Computed values

With r²SCAN+rVV10, we obtain for a single adsorbed platinum atom on (100)-oriented copper strained 3% in biaxial tension (remark: not checked against measurements) an activation energy for adatom hopping along the easiest direction of 1.114 eV and a surface exchange barrier of 0.510 eV.
With PBEsol, we obtain for a Zr adatom on Mg(0001) (remark: the same calculation in r2SCAN+rVV10 missed its lab check on barriers) an activation energy for adatom hopping along the easiest direction of 0.143 eV.
Calculations on a Cl adatom on Ag(100) with RPBE (remark: the same calculation in r2SCAN+rVV10 missed its lab check on barriers) yield an activation energy for adatom hopping along the easiest direction of 0.051 eV.
Calculations on a single Re atom adsorbed on monolayer WS2 with r²SCAN+rVV10 (remark: this method missed its lab check on barriers; the adatom is metastable, as it's lower once it enters or rearranges the surface; assumes that the spin changes freely along the path) yield an activation energy for adatom hopping along the easiest direction of 0.623 eV.
With r²SCAN+rVV10, we obtain for a Ge adatom on Rh(100) (remark: this method missed its lab check on barriers; the program warned about an electronic state) an activation energy for adatom hopping along the easiest direction of 1.003 eV and a surface exchange barrier of 1.260 eV.
With PBEsol, we obtain for a single tungsten adatom on Al(111) whose surface layer is a quarter Ta (remark: not checked against measurements; the adatom is metastable, as it's lower once it enters or rearranges the surface; the added element's arrangement is assumed) an activation energy for adatom hopping along the easiest direction of 0.936 eV and a surface exchange barrier of 1.133 eV.
Calculations on one cobalt adatom on a 1×1 commensurate molybdenum overlayer two atomic layers thick on Ru(0001) with r²SCAN+rVV10 (remark: not checked against measurements; functionals disagree on its spin; the added element's arrangement is assumed) yield an activation energy for adatom hopping along the easiest direction of 0.221 eV and an adatom migration barrier for hopping in the second most favourable direction of 0.370 eV.
With PBEsol, we obtain for a single Mn atom adsorbed on monolayer MoSe2 (remark: the same calculation in r2SCAN+rVV10 missed its lab check on barriers; a closer site of lower spin may have been missed) an activation energy for adatom hopping along the easiest direction of 0.331 eV.
Calculations on an adsorbed Al monomer on compressively strained Co(0001) (1.5%, biaxial) with r²SCAN+rVV10 (remark: not checked against measurements) yield an activation energy for adatom hopping along the easiest direction of 0.149 eV.
Calculations on a single B adatom on monolayer 1T-ZrS2 with r²SCAN+rVV10 (remark: this method missed its lab check on barriers; may depend on the cell and k-mesh) yield an activation energy for adatom hopping along the easiest direction of 0.525 eV.
Calculations on a single B atom adsorbed on the pristine β-Mo2N(001) surface with RPBE (remark: the same calculation in r2SCAN+rVV10 missed its lab check on barriers) yield an activation energy for adatom hopping along the easiest direction of 2.477 eV.
Calculations on a single adsorbed titanium atom on (111)-oriented platinum strained 1.5% in biaxial tension with r²SCAN+rVV10 (remark: not checked against measurements; the slab's magnetism may be an artefact) yield an activation energy for adatom hopping along the easiest direction of 0.286 eV.